Simulation summary

TaAl6 (space group I4/mmm, No. 139) | MACE-MPA-0 (machine-learned potential) | shear modulus (Hill average): 28.41 GPa | Young's modulus (Hill average): 78.14 GPa | elastic constant C11: 167.9 GPa | elastic constant C12: 79.28 GPa | elastic constant C13: 74.91 GPa | elastic constant C33: 149.3 GPa
CsScMnBr6 (space group P312, No. 149) | PBEsol | shear modulus (Hill average): 5.76 GPa | Young's modulus (Hill average): 15.29 GPa | elastic constant C11: 27.48 GPa | elastic constant C12: 11.51 GPa
CuGa3P2Se2 (space group P-4m2, No. 115) | PBEsol | shear modulus (Hill average): 39.64 GPa | Young's modulus (Hill average): 101.7 GPa | elastic constant C11: 139.6 GPa | elastic constant C12: 33.72 GPa
Cd2Zn3TeSSe3 (space group Pm, No. 6) | PET-OMat-S (machine-learned potential) | shear modulus (Hill average): 20.62 GPa | Young's modulus (Hill average): 54.16 GPa | highest zone-centre vibration of the computed cell: 279.0 cm⁻¹ | energy of mixing from Cd2Zn3S2Se3 and Cd2Zn3Te2Se3 in the R3m structure: 2.503 meV/atom | Poisson's ratio (Hill average): 0.313 | longitudinal speed of sound in a polycrystal: 3.845 km/s
Fe4Pt5Ni4 (space group I4/m, No. 87) | EAM (force field) | shear modulus (Hill average): 44.23 GPa | Young's modulus (Hill average): 123.3 GPa | elastic constant C11: 222.1 GPa | elastic constant C12: 162.3 GPa | elastic constant C13: 185.2 GPa | elastic constant C33: 260.0 GPa
PdAu7 (space group Fm-3m, No. 225) | MACE-MPA-0 (machine-learned potential) | shear modulus (Hill average): 26.19 GPa | Young's modulus (Hill average): 73.95 GPa | elastic constant C11: 161.3 GPa | elastic constant C12: 129.2 GPa | elastic constant C44: 36.35 GPa | Poisson's ratio (Hill average): 0.412
Pt7Sn3 (space group C2/m, No. 12) | PET-OMat-S (machine-learned potential) | shear modulus (Hill average): 42.79 GPa | Young's modulus (Hill average): 117.8 GPa | Poisson's ratio (Hill average): 0.376 | longitudinal speed of sound in a polycrystal: 3.616 km/s | transverse speed of sound in a polycrystal: 1.611 km/s | elastic Debye temperature: 209.1 K
Co4AgAl5 (space group P4/mmm, No. 123) | PET-OMat-S (machine-learned potential) | shear modulus (Hill average): 77.12 GPa | Young's modulus (Hill average): 196.2 GPa | elastic constant C11: 243.1 GPa | elastic constant C12: 99.01 GPa | elastic constant C13: 108.2 GPa | elastic constant C33: 184.5 GPa
elpasolite Rb2NaCuF6 | PBEsol | shear modulus (Hill average): 24.52 GPa | Young's modulus (Hill average): 62.32 GPa | elastic constant C11: 85.46 GPa | elastic constant C12: 25.34 GPa | elastic constant C44: 21.39 GPa | largest spin moment on one atom: 1.091 μB
SrBi2HfS4O2 (space group P1, No. 1) | MACE-MPA-0 (machine-learned potential) | shear modulus (Hill average): 15.89 GPa | Young's modulus (Hill average): 41.14 GPa | highest zone-centre vibration of the computed cell: 567.6 cm⁻¹ | energy of mixing from SrBi2HfO6 and SrBi2HfS6 in the R3 structure: -10.53 meV/atom | Poisson's ratio (Hill average): 0.295 | longitudinal speed of sound in a polycrystal: 3.073 km/s
PdAuAgCu (space group P4mm) | EAM (force field) (remark: doubtful: it relaxed to a cell whose proportions differ from the given one's by over 8%) | shear modulus (Hill average): 38.51 GPa | Young's modulus (Hill average): 105.9 GPa | elastic constant C11: 210.1 GPa | elastic constant C12: 94.13 GPa | elastic constant C13: 126.3 GPa | elastic constant C33: 156.3 GPa
IrRuO4 (space group P2_1/c, No. 14) | MACE-MPA-0 (machine-learned potential) | shear modulus (Hill average): 118.6 GPa | Young's modulus (Hill average): 310.5 GPa | highest zone-centre vibration of the computed cell: 563.8 cm⁻¹ | energy of mixing from RuO2 and IrO2 in the Pa-3 structure: -1.754 meV/atom | Poisson's ratio (Hill average): 0.309 | longitudinal speed of sound in a polycrystal: 6.619 km/s
BaPb3Ca4Te8 (space group I4/mmm, No. 139) | PET-OMat-S (machine-learned potential) | shear modulus (Hill average): 21.01 GPa | Young's modulus (Hill average): 52.80 GPa | highest zone-centre vibration of the computed cell: 175.2 cm⁻¹ | energy of mixing from BaCaTe2 and PbCaTe2 in the P4/mmm structure: 5.737 meV/atom | Poisson's ratio (Hill average): 0.257 | longitudinal speed of sound in a polycrystal: 3.360 km/s
MgZn2Hg2S3Se2 (space group C2, No. 5) | PET-OMat-S (machine-learned potential) | shear modulus (Hill average): 19.94 GPa | Young's modulus (Hill average): 53.05 GPa | highest zone-centre vibration of the computed cell: 317.6 cm⁻¹ | energy of mixing from MgZn4S3Se2 and MgHg4S3Se2 in the I-4m2 structure: 3.799 meV/atom | Poisson's ratio (Hill average): 0.330 | longitudinal speed of sound in a polycrystal: 3.798 km/s
In3GaTe3Se (space group Pm, No. 6) | MACE-MPA-0+D3(BJ) (machine-learned potential) | shear modulus (Hill average): 11.99 GPa | Young's modulus (Hill average): 30.38 GPa | highest zone-centre vibration of the computed cell: 234.2 cm⁻¹ | energy of mixing from In3GaSe4 and In3GaTe4 in the R3m structure: 12.34 meV/atom | Poisson's ratio (Hill average): 0.267
Sn3Cu2Ag (space group R-3c) | PET-MAD-S 1.6 (machine-learned potential) | shear modulus (Hill average): 19.05 GPa | Young's modulus (Hill average): 52.81 GPa | highest zone-centre vibration of the computed cell: 217.2 cm⁻¹ | energy of mixing from SnCu and SnAg in the P63/mmc structure: 21.51 meV/atom | Poisson's ratio (Hill average): 0.386
ZrTiAs (space group I4/mmm, No. 139) | PET-OMAD-S (machine-learned potential) | shear modulus (Hill average): 57.70 GPa | Young's modulus (Hill average): 150.3 GPa | Poisson's ratio (Hill average): 0.302 | longitudinal speed of sound in a polycrystal: 5.440 km/s | transverse speed of sound in a polycrystal: 2.896 km/s | elastic Debye temperature: 373.1 K
ordered InSe0.75S0.25 (space group Pm, No. 6) | PET-MAD-S 1.6+D3(BJ) (machine-learned potential) | shear modulus (Hill average): 15.94 GPa | Young's modulus (Hill average): 40.57 GPa | Poisson's ratio (Hill average): 0.272
Bi2TeSeS (space group C2/m, No. 12) | PET-MAD-S 1.6+D3(BJ) (machine-learned potential) | shear modulus (Hill average): 16.17 GPa | Young's modulus (Hill average): 40.58 GPa | highest zone-centre vibration of the computed cell: 201.3 cm⁻¹ | energy of mixing from Bi2Te2S and Bi2Se2S in the C2/m structure: -0.375 meV/atom | Poisson's ratio (Hill average): 0.255
SrRuSn3 (space group I4mm) | PET-OMat-S (machine-learned potential) (remark: doubtful: the cell is unstable against strain in DFT) | shear modulus (Hill average): 17.29 GPa | Young's modulus (Hill average): 47.28 GPa | elastic constant C11: 85.42 GPa | elastic constant C12: 38.88 GPa | elastic constant C13: 51.21 GPa | elastic constant C33: 82.14 GPa
IrNi5 (space group C2/m) | MACE-MPA-0 (machine-learned potential) | shear modulus (Hill average): 102.2 GPa | Young's modulus (Hill average): 267.8 GPa | Poisson's ratio (Hill average): 0.310 | longitudinal speed of sound in a polycrystal: 5.670 km/s | transverse speed of sound in a polycrystal: 2.974 km/s | elastic Debye temperature: 437.0 K
ZrRuIrAl (space group F-43m, No. 216) | SG4 | shear modulus (Hill average): 119.1 GPa | Young's modulus (Hill average): 303.8 GPa | elastic constant C11: 387.1 GPa | elastic constant C12: 144.3 GPa | elastic constant C44: 117.7 GPa | Poisson's ratio (Hill average): 0.275
Ta3MoIr8Co4 (space group Cm) | MACE-MPA-0 (machine-learned potential) | shear modulus (Hill average): 146.2 GPa | Young's modulus (Hill average): 379.4 GPa | highest zone-centre vibration of the computed cell: 219.8 cm⁻¹ | energy of mixing from TaIr2Co and MoIr2Co in the Ama2 structure: 6.806 meV/atom | Poisson's ratio (Hill average): 0.298 | longitudinal speed of sound in a polycrystal: 5.345 km/s
MgAg2SiSe4 (space group I-42m, No. 121) | optB88-vdW | shear modulus (Hill average): 11.72 GPa | Young's modulus (Hill average): 32.75 GPa | elastic constant C11: 61.52 GPa | elastic constant C12: 47.63 GPa
YNiZn3 (space group P2_1/m, No. 11) | PET-OMat-S (machine-learned potential) | shear modulus (Hill average): 25.13 GPa | Young's modulus (Hill average): 68.18 GPa | Poisson's ratio (Hill average): 0.357 | longitudinal speed of sound in a polycrystal: 4.123 km/s | transverse speed of sound in a polycrystal: 1.946 km/s | elastic Debye temperature: 252.6 K
ordered Cs0.25Rb0.75Au (space group R-3m, No. 166) | PBEsol | shear modulus (Hill average): 8.39 GPa | Young's modulus (Hill average): 21.40 GPa | elastic constant C11: 28.82 GPa | elastic constant C12: 10.29 GPa | elastic constant C13: 8.56 GPa
ordered Hf0.8Zr0.2C (space group I4/m, No. 87) | MACE-MPA-0 (machine-learned potential) | shear modulus (Hill average): 200.0 GPa | Young's modulus (Hill average): 485.9 GPa | elastic constant C11: 553.7 GPa | elastic constant C12: 150.2 GPa | elastic constant C13: 146.7 GPa | elastic constant C33: 558.0 GPa
CaSrZnBi2 (space group Cmc2_1, No. 36) | PET-OMat-S+D3(BJ) (machine-learned potential) | shear modulus (Hill average): 18.14 GPa | Young's modulus (Hill average): 46.20 GPa | highest zone-centre vibration of the computed cell: 173.3 cm⁻¹ | Poisson's ratio (Hill average): 0.273 | longitudinal speed of sound in a polycrystal: 2.996 km/s | transverse speed of sound in a polycrystal: 1.673 km/s
Fe4PtNi3 (space group R3m, No. 160) | EAM (force field) | shear modulus (Hill average): 45.60 GPa | Young's modulus (Hill average): 123.9 GPa | elastic constant C11: 244.9 GPa | elastic constant C12: 113.2 GPa | elastic constant C13: 83.67 GPa | elastic constant C33: 267.0 GPa
chalcopyrite AgAlS2 (space group I-42d) | PBEsol | shear modulus (Hill average): 20.91 GPa | Young's modulus (Hill average): 57.39 GPa | elastic constant C11: 95.52 GPa | elastic constant C12: 66.52 GPa | elastic constant C13: 65.29 GPa | elastic constant C33: 88.72 GPa
Ge7C (space group P-43m, No. 215) | PET-OMAD-S (machine-learned potential) | shear modulus (Hill average): 43.22 GPa | Young's modulus (Hill average): 110.2 GPa | highest zone-centre vibration of the computed cell: 507.7 cm⁻¹ | energy of mixing from C and Ge in the Fd-3m structure: 264.1 meV/atom | Poisson's ratio (Hill average): 0.275 | Vickers hardness (empirical estimate): 6.526 GPa
Au6AgIn2 (space group P4_2/mnm, No. 136) | PET-OMAD-S (machine-learned potential) | shear modulus (Hill average): 19.09 GPa | Young's modulus (Hill average): 54.48 GPa | elastic constant C11: 151.8 GPa | elastic constant C12: 109.3 GPa | elastic constant C13: 112.7 GPa | elastic constant C33: 144.2 GPa